DFT results

Co2In9 (space group P2_1/c, #14) was studied in r2SCAN, where its Co-3d N(EF) per eV per Co atom equals 0.74, its In-5s N(EF) per eV per In atom equals 0.070 and its In-5p N(EF) per eV per In atom equals 0.19.
Within r2SCAN, BaGa2Sn3 (space group P6/mmm) is found to have a Ba-5d N(EF) per eV per Ba atom of 0.37, a Ga-4s N(EF) per eV per Ga atom of 0.13, a Ga-4p N(EF) per eV per Ga atom of 0.29, a Sn-5s N(EF) per eV per Sn atom of 0.076 and a Sn-5p N(EF) per eV per Sn atom of 0.34.
La2FeAl (space group Cm) was studied in r2SCAN, where its La-5d N(EF) per eV per La atom equals 0.52, its La-4f N(EF) per eV per La atom equals 0.048, its Fe-3d N(EF) per eV per Fe atom equals 0.28 and its Al-3p N(EF) per eV per Al atom equals 0.20.
Within r2SCAN, YAg2Au8 (space group C2/m) is found to have an Y-4d N(EF) per eV per Y atom of 0.58, an Ag-4d N(EF) per eV per Ag atom of 0.042 and an Au-5d N(EF) per eV per Au atom of 0.063.